Calculated properties

Q: What does DFT-r2SCAN give for trigonal Pt3CuAg2 intermetallic [P-3m1]?
A: The average volume per atom is 15 Å³/atom.